{"formula": "PbAs2Te4(001)", "sg": "P2_1/m", "xc": "r2SCAN+rVV10", "IP [eV]": 5.0}
{"formula": "Sn2Rb2O3(100)", "sg": "P4_2/nnm", "xc": "DFT-r2SCAN", "IP [eV]": 2.7}
{"formula": "TaKS2(0001)", "sg": "P6_3/mmc", "xc": "DFT-r2SCAN", "IP [eV]": 2.2}
{"formula": "NbBiRb2O6(210)", "sg": "Fm-3m", "xc": "DFT-r2SCAN", "IP [eV]": 4.9}
{"formula": "Pt4NiS5(105)", "sg": "P4_2/mmc", "case": "spin polarization neglected", "xc": "DFT-r2SCAN", "IP [eV]": 5.5}
{"formula": "Ca3Mg6SnGeSi3", "sg": "P63", "case": "(11-20) surface", "xc": "DFT-r2SCAN", "IP [eV]": 2.6}
{"formula": "LiGeNbO5(110)", "sg": "P2_1/c", "xc": "r2SCAN+rVV10", "IP [eV]": 7.2}
{"formula": "LiPN2(110)", "sg": "I-42d", "xc": "DFT-r2SCAN", "IP [eV]": 6.3}
{"formula": "cubic double perovskite strontium aluminum tantalate(311)", "xc": "DFT-r2SCAN", "IP [eV]": 5.2}
{"formula": "nitryl fluoride(100)", "sg": "C2/c", "xc": "r2SCAN+rVV10", "IP [eV]": 9.2}
{"formula": "TaBP2O9(100)", "sg": "I-4c2", "xc": "DFT-r2SCAN", "IP [eV]": 8.9}
{"formula": "BePO2N(10-1)", "sg": "P2_1", "xc": "DFT-r2SCAN", "IP [eV]": 7.1}
{"formula": "diphosphorus trisulfide(010)", "sg": "Pnn2", "xc": "r2SCAN+rVV10", "IP [eV]": 6.1}
{"formula": "CaTiO3", "sg": "R3c", "case": "(11-20) surface", "xc": "DFT-r2SCAN", "IP [eV]": 6.5}
{"formula": "Fe2CoSe2S(001)", "sg": "Pmmn", "xc": "DFT-r2SCAN", "IP [eV]": 5.3}
{"formula": "CdKP3(101)", "sg": "P2_12_12_1", "xc": "DFT-r2SCAN", "IP [eV]": 3.3}
{"formula": "Cu2ZnSnTe2Se2", "sg": "C2", "case": "(100) surface", "xc": "r2SCAN+rVV10", "IP [eV]": 4.8}
{"formula": "tetragonal scheelite bismuth vanadate(101)", "xc": "DFT-r2SCAN", "IP [eV]": 6.3}
{"formula": "MgZrSb2O8", "sg": "Immm", "case": "(100) surface", "xc": "DFT-r2SCAN", "IP [eV]": 7.7}
{"formula": "rutile hafnium oxide(110)", "xc": "DFT-r2SCAN", "IP [eV]": 7.5}
{"formula": "Hg3MgSe4(100)", "sg": "P-43m", "xc": "r2SCAN+rVV10", "IP [eV]": 5.8}
{"formula": "CuNaO(100)", "sg": "Cmme", "xc": "DFT-r2SCAN", "IP [eV]": 1.6}
{"formula": "4H-ZnS", "sg": "P63mc", "case": "(11-20) surface", "xc": "DFT-r2SCAN", "IP [eV]": 6.4, "expt.": "ZnS (phase not stated): ionisation energy 7.5 eV (photothreshold)"}
{"formula": "sulvanite-type copper tantalum telluride(100)", "xc": "r2SCAN+rVV10", "IP [eV]": 4.5}
{"formula": "BaV2O6", "sg": "Pbam", "case": "(111) surface", "xc": "r2SCAN+rVV10", "IP [eV]": 7.1}
{"formula": "GeSiO4", "sg": "Cmmm", "case": "(100) surface", "xc": "DFT-r2SCAN", "IP [eV]": 8.0}
{"formula": "molybdenum sulfide selenide(0001)", "sg": "P-3m1", "xc": "r2SCAN+rVV10", "IP [eV]": 5.5}
{"formula": "Ca4O2F6(021)", "sg": "Cmmm", "xc": "r2SCAN+rVV10", "IP [eV]": 5.3}
{"formula": "BaTe2O6(110)", "sg": "Cmcm", "xc": "r2SCAN+rVV10", "IP [eV]": 6.1}
{"formula": "OsAsSe(100)", "sg": "P2_1/c", "xc": "r2SCAN+rVV10", "IP [eV]": 5.2}
{"formula": "BiTeF(10-11)", "sg": "R-3m", "xc": "DFT-r2SCAN", "IP [eV]": 5.2}
{"formula": "IrBi6O12(11-20)", "sg": "R-3", "xc": "DFT-r2SCAN", "IP [eV]": 4.6}